Calculated properties

gas-phase abstraction Ru(C6H6)(chd) + OH → Ru(cyclo[CH2CHCHCHCHCH])(C6H6) + H2O, chd: 1,3-cyclohexadiene by r²SCAN-D4//ωB97X-D3(BJ) (remark: the same calculation in ωB97M-V missed its lab check on transition metals' reaction enthalpies) -> ΔH of reaction at 298 K -134.4 kJ/mol
cyclo[C(C)CCHCHCH](ads) on Ir(211) by rev-vdW-DF2 (remark: this method missed its lab check) -> energy of formation from CH4(g) and H2(g) 5.69 eV
amorphous SiO2 with 4.1 F per nm², surface O atom (bonded to Si, and to Al of the adsorbate; 2.1 Å below the adsorbate-free surface's top heavy atom) beside reacted AlMe2Cl (split into CH3AlCl (on O) and CH3 (on Si)), coverage 0.69 per nm² by r²SCAN on r²SCAN+rVV10 geometries (remark: one small patch, and a learned potential made the glass; the surface is metastable, as it has a lower form; other products may be lower) -> ground-state q_Bader(O) -1.62 e, Bader atomic charge q(O) in the core-hole final state, hole charge counted -0.90 e
amorphous indium gallium zinc oxide with an atomic ratio of In:Ga:Zn = 1:3:6, Zn atom (neighbours O at 1.89, 2.06 and 2.07 Å; nearest metal Zn at 2.64 Å; 1.95 Å from the defect) with the most spin in its sphere at an O vacancy (charge +1; the missing O was bonded to 4 Zn; nearest metals Zn at 1.9 Å, Zn at 2.0 Å, Zn at 2.8 Å, Zn at 2.9 Å and Zn at 3.2 Å) by LAK on r²SCAN geometries (remark: not checked against measurements; a learned potential made the glass; the isotropic part lacks core polarization; this form is never the stable one in HSE06) -> a_iso(⁶⁷Zn) 380 MHz, ⁶⁷Zn hyperfine tensor eigenvalue closest to zero 368 MHz, intermediate-magnitude principal value of the ⁶⁷Zn hyperfine tensor 370 MHz, largest-magnitude principal value of the ⁶⁷Zn hyperfine tensor 402 MHz